Simulation summary

| Crystal | Space group | Case | experiment | Method | Remark | Computed E_gap [eV] |
|---|---|---|---|---|---|---|
| tetragonal YFe2Ge2 | I4/mmm, no. 139 | - | band gap = 0 eV (ThCr2Si2 type, a metal, no gap) | PBEsol+DMFT | - | 0.00 |
| ZrS2 | P21/m | - | ZrS2 (phase not stated): band gap = 1.7 eV (bulk) | HISS | - | 2.22 |
| tetragonal VCu8 | I4/mmm, no. 139 | - | - | HSE03 | not the ground state | 0.00 |
| monoclinic SrAgCrTe3(010) surface | P21/m, no. 11 | d_slab = 6.3 Å | - | HSE06 | - | 0.00 |
| trigonal VHfNbC3(11-20) surface | P3m1, no. 156 | d_slab = 6.2 Å | - | r²SCAN | - | 0.00 |
| tetragonal BeAg2SnS4 | I-4, no. 82 | - | - | HISS | - | 2.66 |
| tetragonal YSc2N3(100) surface | P4/nmm, no. 129 | d_slab = 9.8 Å | - | MS-PBEl | - | 0.77 |
| orthorhombic InAlS2Se | Cmc21, no. 36 | 2D slab, 1 layer thick | - | HSE12 | - | 3.41 |
| HgZn3S3Te | P3m1 | (11-20) surface, 8.0 Å film | - | PBEsol | - | 1.41 |
| trigonal Eu2O2S(11-20) surface | P-3m1, no. 164 | d_slab = 7.7 Å | - | HSE06 | doubtful | 1.49 |
| rhombohedral La4AuAg2Ga(11-20) surface | R-3m, no. 166 | d_slab = 7.9 Å | - | sX-LDA | - | 0.00 |
| cubic Nb4InTe4Se4(001) surface | F-43m, no. 216 | d_slab = 11.0 Å | - | HSE06 | - | 0.00 |